First-principles data

compound	symmetry	case	theory	remark	result
InLiRb₂F₆	Fm3̄m	Va_Rb⁰, calculated in a cell of 40 atoms	WC	doubtful: the moment doesn't fit the electron count, so bands are partly filled on this k-mesh	total spin moment per cell 0.865 μB; maximum atom-resolved spin moment 0.029 μB
FeLaBa₂O₆	Fm3̄m	Va_Ba⁰, calculated in a cell of 30 atoms	r²SCAN+rVV10	not the ground state	total spin moment per cell 11 μB; maximum atom-resolved spin moment 2.506 μB
MnRbI₃	P6₃/mmc	Co_Mn, site fraction 1/6	r2SCAN	-	total spin moment per cell 2 μB; maximum atom-resolved spin moment 4.458 μB
NaH₃N₂C₂O₃	P2₁/m	P_O (site 1 of 3), site fraction 1/12	r2SCAN	-	total spin moment per cell 1 μB; maximum atom-resolved spin moment 0.249 μB
AuCs₅O₂Se	P4/mmm	Pb_Au, site fraction 1/4	PBEsol	-	total spin moment per cell 1 μB; maximum atom-resolved spin moment 0.052 μB
GaAl7N7As	Pm	neutral Al vacancy (site 1 of 7), 32-atom cell	r2SCAN	doubtful: the moment doesn't fit the electron count, so bands are partly filled on this k-mesh	total spin moment per cell 1.999 μB; maximum atom-resolved spin moment 0.428 μB
hexagonal Mg₃BN₃	-	vanadium-for-Mg substitution (3-fold site), site fraction 1/24	r²SCAN+rVV10	doubtful: the moment doesn't fit the electron count, so bands are partly filled on this k-mesh	total spin moment per cell 2.875 μB; maximum atom-resolved spin moment 1.883 μB
ZnN6	C2	Tl substituting for Zn, 1 in 4	PBEsol	-	total spin moment per cell 0.994 μB; maximum atom-resolved spin moment 0.168 μB
NiO₂	-	Cl_O in a sheet, site fraction 1/24	r2SCAN	-	total spin moment per cell 1 μB
LiNaPo	P4/nmm	Sb_Po, site fraction 1/8	HSE06	doubtful	total spin moment per cell 1 μB; maximum atom-resolved spin moment 0.356 μB
AgNCO	P21/m	As substituting for O, 1 in 8	r²SCAN+D3(BJ)	-	total spin moment per cell 1 μB; maximum atom-resolved spin moment 0.119 μB
LiB₆C	Amm2	Va_B⁰ (site 2 of 5), calculated in a cell of 64 atoms	MS-B86bl	-	total spin moment per cell 1 μB; maximum atom-resolved spin moment 0.360 μB